Crystal & Space group & Method & Remark & Result & observed \\
\hline
gallium aluminum arsenide Ga$_{5}$AlAs$_{6}$ & C222, No. 21 & PET-OMat-S (machine-learned potential) & - & polycrystalline shear modulus in the Voigt-Reuss-Hill approximation 38.80 GPa; Hill Young's modulus E$_{H}$ 95.90 GPa & - \\
Hg$_{4}$SeTe$_{3}$ & P$\bar{4}$3m, No. 215 & GGA-PBE & doubtful & polycrystalline shear modulus in the Voigt-Reuss-Hill approximation 10.48 GPa; Hill Young's modulus E$_{H}$ 28.65 GPa; elastic tensor component C$_{11}$ 43.56 GPa; elastic tensor component C$_{12}$ 31.89 GPa; elastic tensor component C$_{44}$ 15.51 GPa; ν (Hill average) 0.366 & - \\
Ca$_{3}$GeSe$_{4}$ & Pmmm, No. 47 & GGA-PBEsol & - & polycrystalline shear modulus in the Voigt-Reuss-Hill approximation 34.26 GPa; Hill Young's modulus E$_{H}$ 84.97 GPa; ν (Hill average) 0.240; isotropic aggregate V$_{P}$ 4.824 km/s; transverse elastic wave velocity in the polycrystal 2.821 km/s & - \\
bcc Co & - & r²SCAN & doubtful: the cell is unstable against strain in DFT & polycrystalline shear modulus in the Voigt-Reuss-Hill approximation 100.9 GPa; Hill Young's modulus E$_{H}$ 259.4 GPa; ν (Hill average) 0.286; isotropic aggregate V$_{P}$ 6.138 km/s; transverse elastic wave velocity in the polycrystal 3.362 km/s; Debye temperature Θ$_{D}$ from the average sound velocity 502.4 K & Co (P63/mmc): shear modulus 77.47 GPa (polycrystal, averaged literature data, extrapolated to 0 K with empirical linear temperature law), transverse speed of sound 3000 m/s; Co (fcc + hcp): Poisson's ratio 0.32 (polycrystal, cast, mixed 33% fcc and 67% hcp); Co (hcp, P63/mmc): Young's modulus 207 GPa, longitudinal speed of sound 5730 m/s (293 K); Co (phase not stated): Debye temperature 385 K (100 to 300 K, calorimetric, chosen to fit specific heat at 100-300 K) \\